Calculated properties

* Ni₄GdP₂ [P4₂/mnm, No. 136]: r2SCAN+rVV10 calculated density 8.45 g/cm³, E_coh per atom 5.28 eV per atom, Fermi-level density of states 0.72 per eV per atom
* Ir₂InLuS₆ [R3, No. 146]: r²SCAN calculated density 7.32 g/cm³, formation energy with respect to competing phases 111 meV per atom, E_coh per atom 4.78 eV per atom
* HfTi3As2 [Pmn21]: r²SCAN calculated density 7.85 g/cm³, formation energy with respect to competing phases 8 meV per atom, E_coh per atom 5.32 eV per atom, Fermi-level density of states 0.67 per eV per atom
* GdCaB₈ [Cmmm, No. 65]: r²SCAN calculated density 4.56 g/cm³, formation energy with respect to competing phases 3 meV per atom, E_coh per atom 6.12 eV per atom, Fermi-level density of states 0.14 per eV per atom
* PtKAs [P6₃/m, No. 176]: r²SCAN calculated density 6.72 g/cm³, formation energy with respect to competing phases -54 meV per atom, E_coh per atom 3.72 eV per atom, Fermi-level density of states 0.56 per eV per atom
* NiCrS2Cl [Pnma]: r²SCAN calculated density 4.00 g/cm³, formation energy with respect to competing phases 66 meV per atom, E_coh per atom 3.96 eV per atom
* VMgLiF₆ [P4₂nm, No. 102]: r2SCAN+U calculated density 3.36 g/cm³, formation energy with respect to competing phases -8 meV per atom
* WVSr₂O₆ [I4/m, No. 87]: r²SCAN calculated density 6.84 g/cm³, formation energy with respect to competing phases -25 meV per atom, E_coh per atom 6.25 eV per atom, Fermi-level density of states 0.07 per eV per atom
* Ir₆Ta₇B₇ [P-6, No. 174]: PBE calculated density 16.57 g/cm³, formation energy with respect to competing phases 71 meV per atom, E_coh per atom 7.90 eV per atom, Fermi-level density of states 0.46 per eV per atom
* Sc2NiIr5B2 [P4/mbm]: r²SCAN calculated density 14.26 g/cm³, E_coh per atom 6.70 eV per atom, Fermi-level density of states 0.74 per eV per atom
* LaLiI₂ [P6₃/mmc, No. 194]: r2SCAN+rVV10 calculated density 5.55 g/cm³, formation energy with respect to competing phases 69 meV per atom, E_coh per atom 3.45 eV per atom, Fermi-level density of states 0.23 per eV per atom
* PbMg₂As₂ [P-3m1, No. 164]: r2SCAN+rVV10 calculated density 5.55 g/cm³, formation energy with respect to competing phases 10 meV per atom, E_coh per atom 3.12 eV per atom